DFT results

compound & system & functional & remark & result \\
\hline
Cu(dmap)2 adsorbed on Al-terminated θ-CuAl2(001) precovered with 1.1 dmap per nm² & 1.83 nm² cell, dmap: 1-dimethylamino-2-propoxide & rev-vdW-DF2 & the surface itself rearranges & max. C-N bond length (adsorbate) 1.49 Å; adsorbate Cu–N bond length 2.12 Å \\
clean Ru(0001) vs. amorphous Al₂O₃ with 7.2 OH/nm² & initial uptake of bis(ethylcyclopentadienyl)ruthenium after the inhibitor acetic acid (100 Pa; a full layer wherever it stays), partial pressure of the precursor: 10 Pa & transition-state theory on r2SCAN+rVV10 (no better than guessing on published processes) & this method missed its lab check on sticking probabilities; first steps on ideal surfaces, not a film's selectivity; one patch of a glass that a learned potential made; the slab has a lower form; this approach missed its lab check on selectivity; uptake on Al2O3 may be too low; uptake on Ru(0001) is rough & orders of magnitude by which uptake on Ru(0001) is faster than on Al₂O₃ at 150 °C 19.8; orders of magnitude by which uptake on Ru(0001) is faster than on Al₂O₃ at 250 °C 16.2; orders of magnitude by which uptake on Ru(0001) is faster than on Al₂O₃ at 350 °C 13.8 \\
gas-phase reaction GeCl3(OSiMe3) → GeCl3 + OSiMe3 & - & a collision-limit estimate on r2SCAN-D4//PBE0-D3(BJ) & not checked against measurements & upper-limit estimate of log10(k_∞ / s⁻¹) at T = 200 °C -24.6; upper-limit estimate of log10(k_∞ / s⁻¹) at T = 300 °C -16.8; upper-limit estimate of log10(k_∞ / s⁻¹) at T = 400 °C -11.3 \\
substitutional Bi on the N site (Bi_N) in freestanding monolayer h-BN & - & dielectric-dependent range-separated hybrid r2SCAN & - & equilibrium charge state at midgap 0.00 e; highest stable charge state 1 e; minimum stable defect charge q_min -1 e \\